crystal, system, theory, remark, result
"hydroxylated monoclinic HfO2(001), with 7.6 bridging OH per nm²", "etch step *Hf + *OH + HI(g) → *Hf-I + H2O(g) (HI turning OH into H2O), 1.06 nm² slab cell", transition-state theory on r²SCAN+rVV10, not checked against measurements; a barrierless path may exist; the products lie above the transition state, "log10 of the rate of crossing the barrier in s⁻¹ (from the gas at 1 Torr, per free site, 600 °C) 4.3; log10 of the rate constant of crossing the barrier in s⁻¹ (from the adsorbed state, 25 °C) 10.3; log10 of the rate constant of crossing the barrier in s⁻¹ (from the adsorbed state, 250 °C) 11.0; log10 of the rate constant of crossing the barrier in s⁻¹ (from the adsorbed state, 600 °C) 11.3"
otherwise H-covered Si(001)-2×1, "reaction GeH4(g) → GeH3* + H* (dissociative adsorption) at the two atoms of one dimer (bare Ge and bare Ge), 2.36 nm² cell", transition-state theory on ωB97M-V//r²SCAN+rVV10 with a CCSD(T) cluster correction, r2SCAN+rVV10 missed its lab check on barriers, "log10 of the rate of crossing the barrier in s⁻¹ (from the gas at 1 Torr, per free site, 400 °C) -0.2; log10 of the rate of crossing the barrier in s⁻¹ (from the gas at 1 Torr, per free site, 600 °C) 0.6; log10 of the rate of crossing the barrier in s⁻¹ (from the gas at 1 Torr, per free site, 800 °C) 1.1; log10 of the rate of crossing the barrier in s⁻¹ (from the gas at 1 Torr, per free site, 1000 °C) 1.6; log10 of the rate constant of crossing the barrier in s⁻¹ (from the adsorbed state, 400 °C) 7.1; log10 of the rate constant of crossing the barrier in s⁻¹ (from the adsorbed state, 600 °C) 8.3"
H-terminated Si(110) except at the reaction site, "reaction GeCl4(g) → GeCl3* + Cl* (dissociative adsorption) at two bonded surface atoms (bare Si and bare Si), in-plane supercell area 1.25 nm²", transition-state theory on HSE06-D3(BJ)//r²SCAN+rVV10 with a CCSD(T) cluster correction, r2SCAN+rVV10 missed its lab check on barriers, "log10 of the rate of crossing the barrier in s⁻¹ (from the gas at 1 Torr, per free site, 400 °C) 2.6; log10 of the rate of crossing the barrier in s⁻¹ (from the gas at 1 Torr, per free site, 600 °C) 2.4; log10 of the rate of crossing the barrier in s⁻¹ (from the gas at 1 Torr, per free site, 800 °C) 2.3; log10 of the rate of crossing the barrier in s⁻¹ (from the gas at 1 Torr, per free site, 1000 °C) 2.3; log10 of the rate constant of crossing the barrier in s⁻¹ (from the adsorbed state, 400 °C) 10.5; log10 of the rate constant of crossing the barrier in s⁻¹ (from the adsorbed state, 600 °C) 10.9"
"OH-terminated SiO2(101) (α-cristobalite, single silanols, 4.9 OH nm⁻²)", "etch step (*O)3Ge(OH) + HCl(g) → (*O)3GeCl + H2O(g) (HCl replacing OH; Ge in place of the reacting Si atom), A_cell = 1.63 nm²", transition-state theory on HSE06-D3(BJ)//r²SCAN+rVV10 with a CCSD(T) cluster correction, r2SCAN+rVV10 missed its lab check on barriers, "log10 of the rate of crossing the barrier in s⁻¹ (from the gas at 1 Torr, per free site, 25 °C) -6.2; log10 of the rate of crossing the barrier in s⁻¹ (from the gas at 1 Torr, per free site, 250 °C) -2.7; log10 of the rate of crossing the barrier in s⁻¹ (from the gas at 1 Torr, per free site, 600 °C) -0.7; log10 of the rate constant of crossing the barrier in s⁻¹ (from the adsorbed state, 25 °C) -1.0; log10 of the rate constant of crossing the barrier in s⁻¹ (from the adsorbed state, 250 °C) 4.7; log10 of the rate constant of crossing the barrier in s⁻¹ (from the adsorbed state, 600 °C) 7.6"
"H-precovered 4H-SiC(000-1) surface with bilayer steps, bare only where the reaction needs open sites", "reaction C2H2(g) → C2H2* (addition to dangling bonds; one C atom bonds to each site) at an atom of a step's edge and a top atom bonded to it (bare Si and bare C), in-plane supercell area 2.62 nm²", transition-state theory on RPBE//r²SCAN+rVV10, r2SCAN+rVV10 missed its lab check on barriers, "log10 of the rate of crossing the barrier in s⁻¹ (from the gas at 1 Torr, per free site, 1100 °C) 1.0; log10 of the rate of crossing the barrier in s⁻¹ (from the gas at 1 Torr, per free site, 1350 °C) 1.4; log10 of the rate of crossing the barrier in s⁻¹ (from the gas at 1 Torr, per free site, 1600 °C) 1.6"
H-terminated Ge(110) (one H per surface Ge atom), "etch step (*Ge)(*GeH)2GeH + H2O(g) → (*Ge)(*GeH)2Ge(OH) + H2(g) (H2O replacing H), A_cell = 1.36 nm²", transition-state theory on RPBE//r²SCAN+rVV10, r2SCAN+rVV10 missed its lab check on barriers, "log10 of the rate of crossing the barrier in s⁻¹ (from the gas at 1 Torr, per free site, 25 °C) -29.1; log10 of the rate of crossing the barrier in s⁻¹ (from the gas at 1 Torr, per free site, 250 °C) -15.5; log10 of the rate of crossing the barrier in s⁻¹ (from the gas at 1 Torr, per free site, 600 °C) -8.1"
chlorine-terminated Si(001)-2×1 surface with one phosphorus atom just beneath the reaction site, "reaction GeH4(g) + Cl* → H* + GeH3Cl(g) (exchange with a surface group; the two bonds swap partners) at a surface Si atom, in-plane supercell area 2.36 nm²", transition-state theory on rev-vdW-DF2//r²SCAN+rVV10, not checked against measurements; a lower path may exist, "log10 of the rate of crossing the barrier in s⁻¹ (from the gas at 1 Torr, per free site, 400 °C) -6.0; log10 of the rate of crossing the barrier in s⁻¹ (from the gas at 1 Torr, per free site, 600 °C) -3.7; log10 of the rate of crossing the barrier in s⁻¹ (from the gas at 1 Torr, per free site, 800 °C) -2.3; log10 of the rate of crossing the barrier in s⁻¹ (from the gas at 1 Torr, per free site, 1000 °C) -1.2"
a-Si3N4 surface at coverages of 4.3 nm⁻² for NH2 and 4.3 nm⁻² for NH, "etch step (*N)2Si(OH)2 + H2O(g) → (*N)Si(OH)3 + *NH (H2O breaking the Si-N back bond; once the site has reacted with 1 H2O), at the silicon atom that originally has 1.63 and 1.66 Å Si-O bonds and 1.75 and 1.79 Å Si-N bonds, losing the 1.75 Å bond, 1.16 nm² per cell", transition-state theory on RPBE//r²SCAN+rVV10, "r2SCAN+rVV10 missed its lab check on barriers; its edge-sharing tetrahedra may be unusually reactive; one patch of a glass that a learned potential made; one site of one small amorphous model; the surface is metastable, as it has a lower form", "log10 of the rate of crossing the barrier in s⁻¹ (from the gas at 1 Torr, per free site, 25 °C) -28.0; log10 of the rate of crossing the barrier in s⁻¹ (from the gas at 1 Torr, per free site, 250 °C) -15.5; log10 of the rate of crossing the barrier in s⁻¹ (from the gas at 1 Torr, per free site, 600 °C) -8.7"
H-covered diamond(001)-2×1, "reaction CH3(g) + H* → CH4(g) (abstraction by a radical) at a surface C atom, in-plane supercell area 1.01 nm²", transition-state theory on HSE06-D3(BJ)//r²SCAN+rVV10, r2SCAN+rVV10 missed its lab check on barriers, "log10 of the rate of crossing the barrier in s⁻¹ (from the gas at 1 Torr, per free site, 700 °C) 2.1; log10 of the rate of crossing the barrier in s⁻¹ (from the gas at 1 Torr, per free site, 900 °C) 2.4; log10 of the rate of crossing the barrier in s⁻¹ (from the gas at 1 Torr, per free site, 1100 °C) 2.7"
adsorbate-free Pt(111), "etch step CHF3(g) → CHF2 (on 1 Pt) + F (on 1 Pt) (CHF3 breaking its C-F bond), 1.07 nm² slab cell", transition-state theory on rev-vdW-DF2//r²SCAN+rVV10, not checked against measurements; its electronic state is in doubt, "log10 of the rate of crossing the barrier in s⁻¹ (from the gas at 1 Torr, per free site, 25 °C) -29.7; log10 of the rate of crossing the barrier in s⁻¹ (from the gas at 1 Torr, per free site, 250 °C) -15.7; log10 of the rate of crossing the barrier in s⁻¹ (from the gas at 1 Torr, per free site, 600 °C) -8.0; log10 of the rate constant of crossing the barrier in s⁻¹ (from the adsorbed state, 25 °C) -22.1; log10 of the rate constant of crossing the barrier in s⁻¹ (from the adsorbed state, 250 °C) -7.2"
"(0001) surface of GaN, hydrogen-terminated away from the reaction site", "reaction H2(g) + C2H5* → H* + C2H6(g) (exchange with a surface group; the molecule's H atom bonds to the surface group's C atom, and the rest of the molecule stays on the surface) at a surface Ga atom, θ_H = 0.75 ML, neighbouring Ga site occupied by H, cell area 1.05 nm²", transition-state theory on ωB97M-V//r²SCAN+rVV10, not checked against measurements, "log10 of the rate of crossing the barrier in s⁻¹ (from the gas at 1 Torr, per free site, 700 °C) -1.9; log10 of the rate of crossing the barrier in s⁻¹ (from the gas at 1 Torr, per free site, 900 °C) -0.9; log10 of the rate of crossing the barrier in s⁻¹ (from the gas at 1 Torr, per free site, 1100 °C) -0.2"
"bare germanium (001) wafer surface, 2×1 reconstructed", "reaction SiH4(g) → SiH3* + H* (dissociative adsorption; SiH3 goes to the P atom and H to the Ge atom) at the two atoms of one dimer (bare Ge and bare P), in-plane supercell area 2.56 nm²", transition-state theory on r²SCAN+rVV10, this method missed its lab check on barriers, "log10 of the rate of crossing the barrier in s⁻¹ (from the gas at 1 Torr, per free site, 300 °C) 1.3; log10 of the rate of crossing the barrier in s⁻¹ (from the gas at 1 Torr, per free site, 400 °C) 1.5; log10 of the rate of crossing the barrier in s⁻¹ (from the gas at 1 Torr, per free site, 500 °C) 1.7; log10 of the rate constant of crossing the barrier in s⁻¹ (from the adsorbed state, 300 °C) 7.6; log10 of the rate constant of crossing the barrier in s⁻¹ (from the adsorbed state, 400 °C) 8.2; log10 of the rate constant of crossing the barrier in s⁻¹ (from the adsorbed state, 500 °C) 8.7"
"H-passivated Si0.75Ge0.25(001)-2×1, except at the reaction site", "reaction SiH2Cl2(g) → SiH2Cl* + Cl* (dissociative adsorption) at the two atoms of one dimer (bare Si and bare Si), in-plane supercell area 2.41 nm²", transition-state theory on HSE06-D3(BJ)//r²SCAN+rVV10, r2SCAN+rVV10 missed its lab check on barriers; one random arrangement of the alloy, "log10 of the rate of crossing the barrier in s⁻¹ (from the gas at 1 Torr, per free site, 400 °C) 4.3; log10 of the rate of crossing the barrier in s⁻¹ (from the gas at 1 Torr, per free site, 600 °C) 3.7; log10 of the rate of crossing the barrier in s⁻¹ (from the gas at 1 Torr, per free site, 800 °C) 3.3; log10 of the rate of crossing the barrier in s⁻¹ (from the gas at 1 Torr, per free site, 1000 °C) 3.1"
α-AlF3(11-20), "ligand transfer F* + HCl → Cl* + HF, which hands Cl to a top Al atom (originally bonded to 5 F), 1.39 nm² cell", transition-state theory on ωB97M-V//r²SCAN+rVV10, r2SCAN+rVV10 missed its lab check on barriers; a lower path may exist; the products lie above the transition state, "log10 of the rate of crossing the barrier in s⁻¹ (from the gas at 1 Torr, per free site, 150 °C) 4.8; log10 of the rate of crossing the barrier in s⁻¹ (from the gas at 1 Torr, per free site, 250 °C) 4.3; log10 of the rate of crossing the barrier in s⁻¹ (from the gas at 1 Torr, per free site, 350 °C) 4.0; log10 of the rate constant of crossing the barrier in s⁻¹ (from the adsorbed state, 150 °C) 7.4; log10 of the rate constant of crossing the barrier in s⁻¹ (from the adsorbed state, 250 °C) 8.5; log10 of the rate constant of crossing the barrier in s⁻¹ (from the adsorbed state, 350 °C) 9.2"
pristine monoclinic WO3(001), "ligand transfer O* + SOCl2 → O-SOCl* + Cl*, which hands Cl to a top W atom (originally bonded to 5 O), 1.08 nm² slab cell", transition-state theory on r²SCAN+rVV10, not checked against measurements, "log10 of the rate of crossing the barrier in s⁻¹ (from the gas at 1 Torr, per free site, 150 °C) 0.4; log10 of the rate of crossing the barrier in s⁻¹ (from the gas at 1 Torr, per free site, 250 °C) 0.3; log10 of the rate of crossing the barrier in s⁻¹ (from the gas at 1 Torr, per free site, 350 °C) 0.3; log10 of the rate constant of crossing the barrier in s⁻¹ (from the adsorbed state, 150 °C) 2.9; log10 of the rate constant of crossing the barrier in s⁻¹ (from the adsorbed state, 250 °C) 4.7; log10 of the rate constant of crossing the barrier in s⁻¹ (from the adsorbed state, 350 °C) 6.0"
"TiO2 (rutile, P4₂/mnm, clean (110) surface)", "etch step CH2F2(g) → CH2F (on 1 O and 1 Ti) + F (on 1 Ti) (CH2F2 breaking its C-F bond), 1.15 nm² slab cell", transition-state theory on rev-vdW-DF2//r²SCAN+rVV10, not checked against measurements; sensitive to the slab's thickness, "log10 of the rate of crossing the barrier in s⁻¹ (from the gas at 1 Torr, per free site, 25 °C) -13.2; log10 of the rate of crossing the barrier in s⁻¹ (from the gas at 1 Torr, per free site, 250 °C) -7.0; log10 of the rate of crossing the barrier in s⁻¹ (from the gas at 1 Torr, per free site, 600 °C) -3.4; log10 of the rate constant of crossing the barrier in s⁻¹ (from the adsorbed state, 25 °C) -10.8; log10 of the rate constant of crossing the barrier in s⁻¹ (from the adsorbed state, 250 °C) -0.7; log10 of the rate constant of crossing the barrier in s⁻¹ (from the adsorbed state, 600 °C) 4.8"
HfF4(100), "ligand transfer F* + AlCl(CH3)2 → CH3* + AlFCl(CH3), which hands CH3 to a top Hf atom (originally bonded to 6 F), 1.52 nm² cell", transition-state theory on rev-vdW-DF2//r²SCAN+rVV10, r2SCAN+rVV10 missed its lab check on barriers; a higher saddle may lie on the way; a lower path may exist; the barrier may be largely the molecule's release from another site; the products lie above the transition state, "log10 of the rate of crossing the barrier in s⁻¹ (from the gas at 1 Torr, per free site, 250 °C) 0.3; log10 of the rate of crossing the barrier in s⁻¹ (from the gas at 1 Torr, per free site, 350 °C) 0.0; log10 of the rate constant of crossing the barrier in s⁻¹ (from the adsorbed state, 150 °C) -2.1; log10 of the rate constant of crossing the barrier in s⁻¹ (from the adsorbed state, 250 °C) 0.6; log10 of the rate constant of crossing the barrier in s⁻¹ (from the adsorbed state, 350 °C) 2.4"
SnF4(001) surface, "ligand transfer F* + Al(CH3)3 → CH3* + AlF(CH3)2, which hands CH3 to a top Sn atom (originally bonded to 6 F), 1.65 nm² slab cell", transition-state theory on r²SCAN+rVV10, this method missed its lab check on barriers; a higher saddle may lie on the way; a lower path may exist, "log10 of the rate of crossing the barrier in s⁻¹ (from the gas at 1 Torr, per free site, 150 °C) 3.5; log10 of the rate of crossing the barrier in s⁻¹ (from the gas at 1 Torr, per free site, 250 °C) 2.6; log10 of the rate of crossing the barrier in s⁻¹ (from the gas at 1 Torr, per free site, 350 °C) 2.1"
"α-phase Al2O3(0001) surface after hydroxylation, with an areal density of bridging OH of 15.3 nm⁻²", "reaction O-H* + MoOCl4 → O-MoOCl3* + HCl (first ligand exchange), in-plane supercell area 1.37 nm²", transition-state theory on RPBE//r²SCAN+rVV10, r2SCAN+rVV10 missed its lab check on barriers; a lower path may exist; the products lie above the transition state, "log10 of the rate of crossing the barrier in s⁻¹ (from the gas at 1 Torr, per free site, 300 °C) -7.8; log10 of the rate of crossing the barrier in s⁻¹ (from the gas at 1 Torr, per free site, 400 °C) -6.5"
clean (100) surface of NiO, "etch step CF4(g) → CF3 (on 1 Ni and 1 O) + F (on 1 Ni) (CF4 breaking its C-F bond), 1.38 nm² slab cell", transition-state theory on r²SCAN+rVV10, not checked against measurements; its electronic state is in doubt; no Hubbard U, "log10 of the rate of crossing the barrier in s⁻¹ (from the gas at 1 Torr, per free site, 25 °C) -33.5; log10 of the rate of crossing the barrier in s⁻¹ (from the gas at 1 Torr, per free site, 250 °C) -17.7; log10 of the rate of crossing the barrier in s⁻¹ (from the gas at 1 Torr, per free site, 600 °C) -9.1; log10 of the rate constant of crossing the barrier in s⁻¹ (from the adsorbed state, 25 °C) -28.3; log10 of the rate constant of crossing the barrier in s⁻¹ (from the adsorbed state, 250 °C) -10.5; log10 of the rate constant of crossing the barrier in s⁻¹ (from the adsorbed state, 600 °C) -1.0"
"amorphous Si2N2O with 1.7 NH2, 3.4 OH and 3.4 NH per nm²", "etch step (*NH)2(*O)SiF + HF(g) → (*NH)2SiF2 + *OH (HF breaking the Si-O back bond), at the Si that starts bonded to F at 1.59, O at 1.64, N at 1.69 and N at 1.71 Å, whose 1.64 Å bond breaks, 1.18 nm² cell", transition-state theory on r²SCAN+rVV10, "this method missed its lab check on barriers; its edge-sharing tetrahedra may be unusually reactive; one patch of a glass that a learned potential made; one site of one small amorphous model; the surface is metastable, as it has a lower form", "log10 of the rate of crossing the barrier in s⁻¹ (from the gas at 1 Torr, per free site, 25 °C) -12.1; log10 of the rate of crossing the barrier in s⁻¹ (from the gas at 1 Torr, per free site, 250 °C) -5.8; log10 of the rate of crossing the barrier in s⁻¹ (from the gas at 1 Torr, per free site, 600 °C) -2.4; log10 of the rate constant of crossing the barrier in s⁻¹ (from the adsorbed state, 25 °C) -9.8; log10 of the rate constant of crossing the barrier in s⁻¹ (from the adsorbed state, 250 °C) -0.4; log10 of the rate constant of crossing the barrier in s⁻¹ (from the adsorbed state, 600 °C) 4.5"
bare AlAs(110), "reaction SiH4(g) → SiH3* + H* (dissociative adsorption; SiH3 goes to the As atom and H to the Al atom) at two bonded surface atoms (bare Al and bare As), A_cell = 1.36 nm²", transition-state theory on RPBE//r²SCAN+rVV10, r2SCAN+rVV10 missed its lab check on barriers, "log10 of the rate of crossing the barrier in s⁻¹ (from the gas at 1 Torr, per free site, 400 °C) -5.0; log10 of the rate of crossing the barrier in s⁻¹ (from the gas at 1 Torr, per free site, 550 °C) -3.6; log10 of the rate of crossing the barrier in s⁻¹ (from the gas at 1 Torr, per free site, 700 °C) -2.7"
clean (110) surface of NiAl, "etch step CH3F(g) → CH3 (on 1 Al and 2 Ni) + F (on 1 Al) (CH3F breaking its C-F bond), 0.92 nm² slab cell", transition-state theory on r²SCAN+rVV10, not checked against measurements, "log10 of the rate of crossing the barrier in s⁻¹ (from the gas at 1 Torr, per free site, 25 °C) -3.8; log10 of the rate of crossing the barrier in s⁻¹ (from the gas at 1 Torr, per free site, 250 °C) -0.6; log10 of the rate of crossing the barrier in s⁻¹ (from the gas at 1 Torr, per free site, 600 °C) 1.4; log10 of the rate constant of crossing the barrier in s⁻¹ (from the adsorbed state, 25 °C) 1.9; log10 of the rate constant of crossing the barrier in s⁻¹ (from the adsorbed state, 250 °C) 6.9; log10 of the rate constant of crossing the barrier in s⁻¹ (from the adsorbed state, 600 °C) 9.6"